Calculations on zirconium monotelluride (Fm-3m, no. 225) with PET-OMAD-S (machine-learned potential) yield a formation energy of -0.55 eV/atom.
With DFT-PBEsol, we obtain for La3AuN3 (P4/mmm) a volume of 17.9 Å³/atom.